Computed values

* iridium (Ir) in Fm-3m, compressive loading in the [111] direction, uniaxial stress state: DFT-PBEsol (remark: not checked against measurements; in r2SCAN an instability sets in before the peak) ideal compressive strength (first peak of the true stress) 107.5 GPa, engineering compressive strain at the peak stress 14.6 %
* TiAl in P4/mmm, superlattice intrinsic stacking fault on (111), with a shift of 1/6[11-2], under 2% compressive biaxial strain in the plane: DFT (r2SCAN) (remark: this method missed its lab check; a lower, probably false magnetic state was set aside) fault energy 211 mJ/m²
* gaseous GeMe2(NMe2)⁺, singlet, cation of: (dimethylamido)dimethylgermanium: ωB97X-D3(BJ) Ge-C distance (center to ligand) 1.913 Å, Ge-N distance 1.747 Å, C-Ge-C angle 126 degrees, C-Ge-N angle 117 degrees
* Si_ad on free-standing ML 2H-MoTe2: r2SCAN+rVV10 (remark: the same atoms are lower as another defect; such values missed their lab check) transition level above valence band (0/-1) 1.34 eV, transition level below conduction band (0/-1) -0.17 eV, transition level relative to the vacuum level (0/-1) -3.73 eV, transition level above valence band (-1/-2) 1.73 eV, transition level below conduction band (-1/-2) -0.56 eV, transition level relative to the vacuum level (-1/-2) -3.34 eV